## LaAu2Ge (space group P6_3/mmc, #194)
r2SCAN results
electron occupation of the 5d subshell per lanthanum atom: 2.1
mean energy of the filled lanthanum 5d states measured from the Fermi level: -2.78 eV
electron occupation of the 4f subshell per lanthanum atom: 0.2
mean energy of the filled lanthanum 4f states measured from the Fermi level: -2.45 eV
electron occupation of the 5d subshell per gold atom: 9.6
mean energy of the filled gold 5d states measured from the Fermi level: -4.67 eV

## K3MoO(SH)S3 (space group Pmn2_1, #31)
r²SCAN+rVV10 results
electron occupation of the 3p subshell per potassium atom: 6.0
occupied K 3p band center relative to the valence band maximum: -12.38 eV
electron occupation of the 4d subshell per molybdenum atom: 4.4
occupied Mo 4d band center relative to the valence band maximum: -3.53 eV
electron occupation of the 2p subshell per oxygen atom: 4.7
occupied O 2p band center relative to the valence band maximum: -3.54 eV